monoclinic Dy1 O3 Y1 (space group C2) | r²SCAN | heat of formation -3.9 eV/atom
tetragonal Hf1 N5 Zr4 (space group I4/m) | r²SCAN | heat of formation -1.9 eV/atom
tetragonal Zn1 Zr2 (space group I4/mcm) | r²SCAN | heat of formation -0.2 eV/atom
HfFe6Ge6-type GdMn6Ge6 | r²SCAN | heat of formation -0.3 eV/atom
tetragonal Cd1 Cu4 S8 Sn2 Zn1 (space group P-42m) | r²SCAN | heat of formation -0.5 eV/atom
CaPbZr2O6 (space group P1) | r²SCAN | heat of formation -3.1 eV/atom
orthorhombic Ca1 O4 Rh2 (space group Pnma) | r²SCANh | heat of formation -1.7 eV/atom
BaBe(PO4)F (space group Cc) | r²SCAN | heat of formation -3.2 eV/atom
CdSnSb2 (space group I-42d) | PBEsol | heat of formation 0.0 eV/atom
orthorhombic Ba1 Cr2 O4 (space group Pmmn) | r²SCAN+U | heat of formation -2.6 eV/atom
monoclinic Au1 Rb1 S3 (space group C2/c) | r²SCAN+rVV10 | heat of formation -0.5 eV/atom
La3WO7 (space group Pnma) | HSE06 | heat of formation -3.2 eV/atom